Q: What does ωB97X-D3(BJ) give for gaseous Cr(CO)5(PF3)⁺ (doublet, cation of: pentacarbonyl(trifluorophosphine)chromium)?
A: The Cr Hirshfeld charge is 0.24 e, the Hirshfeld partial charge on each coordinated CO is 0.10 e, the PF3 ligand charge (Hirshfeld) is 0.21 e, the integrated spin density on the Cr atom (Hirshfeld partitioning) is 0.85, the Hirshfeld spin population ρs of each carbonyl is 0.03 and the Hirshfeld spin population on the trifluorophosphine ligand is 0.02.